HSE06+BSE run on Rb2LiAsF6 in Fm-3m, #225 finished: binding energy Eb of the lowest-energy direct exciton = 1.562 eV, first bright exciton energy EX = 4.705 eV, refractive index at λ = 589 nm from the Bethe–Salpeter equation = 1.684
rVV10 run on CHN5Te3 in Cc, #9 finished: lowest zone-center optical phonon frequency (negative if imaginary) = 25.42 1/cm
r2SCAN run on MnAu5 in Pmmn, #59, -1.2% biaxial strain in the (100) plane finished: net magnetic moment μ = 0.75 μB per atom
PET-OMAD-S (machine-learned potential) run on MgPb4S4Se in R3m, #160 finished: B0 = 55 GPa